DFT results

SevenNet-l3i5+D3(BJ) (machine-learned potential) predicts that InCuGa2O4 in No. 187 has an energy of formation of -1.39 eV per atom.
PBE+U gives Cs3Mn2F7 in No. 139 an energy of formation of -3.00 eV per atom.
SevenNet-0+D3(BJ) (machine-learned potential) gives CSi3O8 in No. 65 an energy of formation of -1.85 eV per atom.
AM05 predicts that GaAlNP in No. 25 has an energy of formation of -0.46 eV per atom.